According to PET-OMAD-S (machine-learned potential), Hf3TaBi2As2 [P3m1] has a formation enthalpy of -0.47 eV atom⁻¹.
According to AM05, Zr2PtIr3Si4 [P-4m2] has a volume per atom of 15.6 Å^3/atom.